Computed values

Crystal  Space group  System  Functional  Remark  Result
Pt2Ni3B2  C2/m  at 3 GPa  LDA  -  density of states within about 0.2 eV of the Fermi level 0.478 states/eV per atom
Sn3Si3C4Ge2  P3m1, no. 156  pressurized to 1 GPa  r2SCAN  -  volume 16.7 Å³/atom
Sc2InS  R3m  -  optB86b-vdW  -  density of states within about 0.2 eV of the Fermi level 0.585 states/eV per atom; mean Fermi velocity 3.447 10⁵ m/s
CuBeSe2  I-42d  +1% uniaxial strain along [110]  r2SCAN  -  density of states within about 0.2 eV of the Fermi level 0.679 states/eV per atom; energy relative to the unstrained cell 0.347 meV/atom; uniaxial stress, positive in tension 0.773 GPa
Sc5Co4In  P4/mmm  -  r2SCAN  -  lowest optical phonon at the zone centre (negative if imaginary) 61.21 cm⁻¹
W2Mo2Se3Te5  Cm, no. 8  pressurized to 2 GPa  r2SCAN+rVV10  -  longest distance from Mo to its first shell of neighbours 2.710 Å; change in volume -4.353 %
C6H9N3S2  P21  at 1 GPa  DD-RSH-CAM  -  calculated band gap 3.99 eV
B2 IrAl  Pm-3m, no. 221  +0.75% [001] uniaxial strain  r2SCAN  -  energy relative to the unstrained cell 0.769 meV/atom; uniaxial stress, positive in tension 2.034 GPa
Sr2BiSbO4BrCl  Pm, no. 6  pressurized to 8 GPa  HSE06  -  lattice constant a 6.360 Å; lattice constant b 4.122 Å; lattice constant c 7.577 Å; density 5.921 g/cm³; mean distance to the nearest neighbour 2.263 Å; shortest distance from Cl to its first shell of neighbours 2.822 Å
orthorhombic MgSiN2  Pna21  -0.8% uniaxial strain along [001]  mBJ  -  mean electron effective mass 0.39 m_e
HgFeRh4Al2  P4/mmm, no. 123  -  HSE06  -  transverse speed of sound in a polycrystal 2.910 km/s; elastic Debye temperature 400.3 K
PdNi3Si2  P-6m2, no. 187  -  r2SCAN  -  density 8.019 g/cm³; mean distance to the nearest neighbour 2.349 Å; lattice constant a 3.991 Å; lattice constant c 5.084 Å; mean distance from the Pd site to its 11 nearest neighbours 2.540 Å
MoCoGe  Pnma, no. 62  -  r2SCAN  -  density 9.540 g/cm³; mean distance to the nearest neighbour 2.392 Å; lattice constant a 6.126 Å; lattice constant b 3.690 Å; lattice constant c 7.007 Å; mean distance from the Mo site to its 11 nearest neighbours 2.739 Å
Ag2LaSbTe3S  Pm, no. 6  -  HSE06  -  formation energy -0.70 eV/atom
Rb2MoF6  P-3m1, no. 164  -  HSE06  doubtful: the cells may be in different spin or electronic states, so their differences needn't come from the stated change  largest spin moment on one atom 1.737 μB
Ru3Co3Pt2Ni2  P4mm, no. 99  -  PBEsol  -  formation energy 0.07 eV/atom